Computed values

formula, space group, method, result
TiVMnFe, P4mm, r²SCAN, ε_2^inter(3 eV) 19; ε_2^inter(5 eV) 9.8
Ag2SnBi, P4/mmm, r²SCAN, ε_2^inter(3 eV) 14; ε_2^inter(5 eV) 3.9
Pt-Cu-Zn compound PtCu2Zn5, I4/mmm, r²SCAN, ε_2^inter(3 eV) 9.9; ε_2^inter(5 eV) 6.9
La2Ag2Zn3, C2/m, r²SCAN, ε_2^inter(3 eV) 7.4; ε_2^inter(5 eV) 5.6
Y-Ga-Al compound Y3Ga2Al7, Cmmm, r²SCAN, ε_2^inter(0.5 eV) 70; ε_2^inter(0.75 eV) 54; ε_2^inter(1 eV) 39; ε_2^inter(1.25 eV) 39; ε_2^inter(1.5 eV) 33; ε_2^inter(2 eV) 24
SnS (tin sulfide), Amm2, r²SCAN+rVV10, ε_2^inter(3 eV) 16; ε_2^inter(5 eV) 8.5
Rh3Pd2, R-3m, r²SCAN, ε_2^inter(3 eV) 14; ε_2^inter(5 eV) 3.8
Na-Pb compound Na15Pb4, I-43d, r²SCAN, ε_2^inter(3 eV) 8.4; ε_2^inter(5 eV) 1.8